First-principles data

GGA-PBE gives NbTaC in P3m1, no. 156 (remark: doubtful: it includes the strain energy of another functional's geometry) a formation energy of -0.60 eV per atom.
GGA-PBEsol predicts that HfZrN2 in P4/mmm (remark: doubtful: it includes the strain energy of another functional's geometry) has a formation energy of -1.97 eV per atom.
r²SCAN gives a sheet of SbTaSe4 in Cm (1 layer) (remark: doubtful: it includes the strain energy of another functional's geometry) a formation energy of -0.43 eV per atom.
MACE-MPA-0 (machine-learned potential) gives ordered Sn₀.₂₅Si₀.₇₅ in P-3m1, no. 164 a formation energy of 0.13 eV per atom.
GGA-PBEsol gives ordered ZnS₀.₅Se₀.₅ in R3m, no. 160 a formation energy of -0.73 eV per atom.
GGA-PBE predicts that hexagonal tantalum disilicide (remark: doubtful: it includes the strain energy of another functional's geometry) has a formation energy of -0.47 eV per atom. Experiment gives TaSi2 (P6222) a formation enthalpy of -28 kcal/mol, or -0.405 eV/atom (C40).
vdW-DF-C09 predicts that orthorhombic calcium difluoride has a formation energy of -4.23 eV per atom. When CaF2 (Fm-3m) is measured, the formation enthalpy is -290.3 kcal/mol.
r²SCAN predicts that Hg₂Mg in C2/m, no. 12 (remark: doubtful: it includes the strain energy of another functional's geometry) has a formation energy of -0.11 eV per atom. Experimentally, Hg2Mg (I4/mmm) has a formation enthalpy of -60.5 kJ/mol, or -0.209 eV/atom (298 K, Knudsen effusion mass spectrometry).
GGA-PBEsol predicts that theta-Ga₂Cu in P4/mmm, no. 123 has a formation energy of -0.10 eV per atom.
MACE-MPA-0 (machine-learned potential) predicts that a sheet of Sn₂Ti₂Te₃SSe₄ (remark: doubtful: the cells may differ in a second way, such as a distortion that only some of them made, so their differences needn't come from the stated change) has a formation energy of -0.61 eV per atom.
PBE+D3(BJ) gives AlGa₂P₃ in I-4m2, no. 119 (remark: doubtful: it includes the strain energy of another functional's geometry) a formation energy of -0.46 eV per atom.
GGA-PBE predicts that Ta₂Na₃SbO₉ in P-3m1, no. 164 (remark: doubtful: it includes the strain energy of another functional's geometry) has a formation energy of -2.21 eV per atom.
GGA-PBEsol predicts that AlCu₂Ag₂ in I4mm, no. 107 has a formation energy of -0.06 eV per atom.
GGA-PBE gives TiMo5 in P2/m a formation energy of -0.09 eV per atom.
GGA-PBE gives SnHfO₄ in I4₁/amd, no. 141 (remark: doubtful: it includes the strain energy of another functional's geometry) a formation energy of -2.31 eV per atom.
GGA-PBEsol predicts that HfTiGe2Si2 in F222 has a formation energy of -0.55 eV per atom.
PET-OMat-S+D3(BJ) (machine-learned potential) predicts that Lu2In3N5 in Immm has a formation energy of -0.77 eV per atom.
GGA-PBEsol gives Fe₂Mn in P-3m1, no. 164 (remark: doubtful: it includes the strain energy of another functional's geometry) a formation energy of 0.09 eV per atom.
GGA-PBE gives InAlSc₄N₆ in C2/m, no. 12 a formation energy of -1.33 eV per atom.
rSCAN predicts that ordered SrTe₀.₇₅Se₀.₂₅ in Pm-3m, no. 221 (remark: doubtful: it includes the strain energy of another functional's geometry) has a formation energy of -2.06 eV per atom.
MS2 gives GeTiO3 in R-3 (remark: doubtful: it includes the strain energy of another functional's geometry) a formation energy of -2.41 eV per atom.
LDA gives IrPtGeSi in P21/m (remark: doubtful: it includes the strain energy of another functional's geometry) a formation energy of -0.59 eV per atom.
PET-MAD-S 1.6 (machine-learned potential) gives NbWGeSi₃ in Pm, no. 6 a formation energy of -0.29 eV per atom.
PBE+D3 predicts that AlGaS₃ in C2/m, no. 12 (remark: doubtful: it includes the strain energy of another functional's geometry) has a formation energy of -0.94 eV per atom.